FeCoPt5 (space group R3m) (+1.5% uniaxial strain along [0001]) was studied in EAM (force field), where its strain energy per atom equals 2.165 meV atom⁻¹ and its uniaxial stress (+ tensile, − compressive) equals 3.339 GPa.
Within GAM, Ca3SiO (space group Imma) (-3% biaxial strain in the (010) plane) is found to have a strain energy per atom of 18.07 meV atom⁻¹ and a mean in-plane stress σ_∥ (positive = tensile) of -4.657 GPa.
moganite (SiO₂) (uniaxial [100] strain of -1.5%) was studied in BKS (force field) (remark: doubtful), where its strain energy per atom equals 0.947 meV atom⁻¹ and its uniaxial stress (+ tensile, − compressive) equals -1.694 GPa.
Within PET-OMat-S (machine-learned potential), monoclinic BaV₃O₈ (space group C2/m, No. 12) ((001) plane strained biaxially by +2%, remaining dimensions unchanged) is found to have a strain energy per atom of 5.070 meV atom⁻¹ and a mean in-plane stress σ_∥ (positive = tensile) of 2.459 GPa.
Within PET-OMat-S+D3(BJ) (machine-learned potential), monoclinic AgNiI₄ (space group C2, No. 5) (+1.5% shear, axes [010] and [100]) (remark: doubtful) is found to have a strain energy per atom of 0.164 meV atom⁻¹ and a τ of 0.123 GPa.
Within MACE-MPA-0 (machine-learned potential), Cu2CdGeS2Te2 (space group Ama2) (+2.4% biaxial strain in the (100) plane, other dimensions held) is found to have a strain energy per atom of 9.790 meV atom⁻¹ and a mean in-plane stress σ_∥ (positive = tensile) of 2.487 GPa.
Within MACE-MPA-0 (machine-learned potential), tetragonal RhSn₂ (space group I4/mcm, No. 140) ((110) plane strained biaxially by +2%, remaining dimensions unchanged) is found to have a strain energy per atom of 11.92 meV atom⁻¹ and a mean in-plane stress σ_∥ (positive = tensile) of 4.457 GPa.
Within r2SCAN, Sr2VGeO6 (space group Fm-3m) (+2.25% shear strain between [001] and [110]) (remark: doubtful) is found to have a strain energy per atom of -1.094 meV atom⁻¹ and a τ of 3.028 GPa.
Within PBEsol, orthorhombic Ca₂SnO₄ (space group Pbam, No. 55) (+2% (100) biaxial strain) is found to have a strain energy per atom of 7.844 meV atom⁻¹ and a mean in-plane stress σ_∥ (positive = tensile) of 4.894 GPa.
Within PET-OMAD-S (machine-learned potential), orthorhombic KNbS₃ (space group Amm2, No. 38) (uniaxial [001] strain of -1.2%) is found to have a strain energy per atom of 0.412 meV atom⁻¹ and a uniaxial stress (+ tensile, − compressive) of -0.476 GPa.
tetragonal Fe₅BGe₂ (space group I4/mcm, No. 140) (+2% (100) biaxial strain) was studied in PET-OMat-S (machine-learned potential), where its strain energy per atom equals 5.907 meV atom⁻¹ and its mean in-plane stress σ_∥ (positive = tensile) equals 4.119 GPa.
Within PET-OMat-S (machine-learned potential), hexagonal BaNiO₃ (space group P6₃mc, No. 186) (+1% (101̄0) biaxial strain) (remark: doubtful) is found to have a strain energy per atom of 1.624 meV atom⁻¹ and a mean in-plane stress σ_∥ (positive = tensile) of 1.780 GPa.
Within PET-OMat-S (machine-learned potential), Cd5Mg2Te7 (space group R3m) (-1.6% uniaxial strain along [0001]) is found to have a strain energy per atom of 1.259 meV atom⁻¹ and a uniaxial stress (+ tensile, − compressive) of -0.717 GPa.
Sr2Sc2O5 (space group P4/mmm) (-3% uniaxial strain along [100], other dimensions held) was studied in r2SCAN, where its strain energy per atom equals 7.739 meV atom⁻¹ and its uniaxial stress (+ tensile, − compressive) equals -5.276 GPa.
Within r2SCAN, orthorhombic MgGa₂O₄ (space group Pnma, No. 62) (+2.25% shear, axes [100] and [010]) is found to have a strain energy per atom of 0.867 meV atom⁻¹ and a τ of 1.290 GPa.
Within PBEsol, tetragonal Sc₂Pd₂Pb (space group P4/mbm, No. 127) (-3% (110) biaxial strain) is found to have a strain energy per atom of 17.93 meV atom⁻¹ and a mean in-plane stress σ_∥ (positive = tensile) of -5.350 GPa.
Within PET-MAD-S 1.6 (machine-learned potential), tetragonal Cd₄ZnS₅ (space group I4̄m2, No. 119) ((001) plane strained biaxially by -2.4%, remaining dimensions unchanged) is found to have a strain energy per atom of 11.74 meV atom⁻¹ and a mean in-plane stress σ_∥ (positive = tensile) of -3.414 GPa.
tetragonal Mg₃Cd₂ZnTe₆ (space group P4̄m2, No. 115) (uniaxial [001] strain of +0.5%) was studied in PBEsol, where its strain energy per atom equals 0.051 meV atom⁻¹ and its uniaxial stress (+ tensile, − compressive) equals 0.125 GPa.
orthorhombic TiBr₂Cl (space group Amm2, No. 38) ((100) plane strained biaxially by +1%, remaining dimensions unchanged) was studied in r2SCAN+D3(BJ), where its strain energy per atom equals 0.096 meV atom⁻¹ and its mean in-plane stress σ_∥ (positive = tensile) equals 0.276 GPa.
Within PET-OMAD-S (machine-learned potential), hexagonal Pd₂Si (space group P6̄2m, No. 189) (-3% (112̄0) biaxial strain) is found to have a strain energy per atom of 12.61 meV atom⁻¹ and a mean in-plane stress σ_∥ (positive = tensile) of -4.750 GPa.
tetragonal Au₄Cu₃In (space group I4/mmm, No. 139) (+2.4% [100] uniaxial strain, lateral dimensions fixed) was studied in PET-OMAD-S (machine-learned potential), where its strain energy per atom equals 4.505 meV atom⁻¹ and its uniaxial stress (+ tensile, − compressive) equals 3.806 GPa.
Within PET-OMat-S (machine-learned potential), LiAgAl2Sn2Se8 (space group Imm2) (+1% uniaxial strain along [001]) is found to have a strain energy per atom of 0.216 meV atom⁻¹ and a uniaxial stress (+ tensile, − compressive) of 0.283 GPa.
rhombohedral TiVWCo₉ (space group R3m, No. 160) (-3.6% (112̄0) biaxial strain) was studied in r2SCAN (remark: doubtful), where its strain energy per atom equals 49.97 meV atom⁻¹.
Within EAM (force field), tetragonal PtNi₄Al₅ (space group P4/m, No. 83) (-1% (001) biaxial strain) (remark: doubtful: it relaxed to a cell whose proportions differ from the given one's by over 8%) is found to have a strain energy per atom of 0.265 meV atom⁻¹ and a mean in-plane stress σ_∥ (positive = tensile) of -0.299 GPa.
monoclinic La₄PdO₇ (space group C2/m, No. 12) (uniaxial [001] strain of +1%) was studied in PBEsol, where its strain energy per atom equals 0.522 meV atom⁻¹ and its uniaxial stress (+ tensile, − compressive) equals 1.178 GPa.
Within r2SCAN, α-Na₂UO₄ (+4.5% shear, axes [100] and [010]) is found to have a strain energy per atom of 2.617 meV atom⁻¹ and a τ of 1.347 GPa.
Within r2SCAN, tetragonal Ge₇Si (space group P4̄m2, No. 115) (uniaxial [100] strain of -1%) is found to have a strain energy per atom of 1.165 meV atom⁻¹ and a uniaxial stress (+ tensile, − compressive) of -1.391 GPa.
Within MEAM (force field), L12 PtCo₃ (-2.4% (110) biaxial strain) is found to have a strain energy per atom of 18.19 meV atom⁻¹ and a mean in-plane stress σ_∥ (positive = tensile) of -10.79 GPa.
Within r2SCAN, SrTlO6I (space group P312) (-3% uniaxial strain along [1-100], other dimensions held) is found to have a strain energy per atom of 8.486 meV atom⁻¹ and a uniaxial stress (+ tensile, − compressive) of -5.596 GPa.
Within PET-OMAD-S (machine-learned potential), rhombohedral InAl₄P₄Sb (space group R3m, No. 160) (+3% (0001) biaxial strain) is found to have a strain energy per atom of 17.75 meV atom⁻¹ and a mean in-plane stress σ_∥ (positive = tensile) of 3.935 GPa.
cubic Ag₃TlZrS₄ (space group P4̄3m, No. 215) ((001) plane strained biaxially by +1%, remaining dimensions unchanged) was studied in SevenNet-l3i5 (machine-learned potential), where its strain energy per atom equals 1.220 meV atom⁻¹ and its mean in-plane stress σ_∥ (positive = tensile) equals 0.670 GPa.
Within PET-OMat-S (machine-learned potential), tetragonal Rh₄CuAl₅ (space group P4/mmm, No. 123) (-2.4% (001) biaxial strain) is found to have a strain energy per atom of 11.52 meV atom⁻¹ and a mean in-plane stress σ_∥ (positive = tensile) of -5.836 GPa.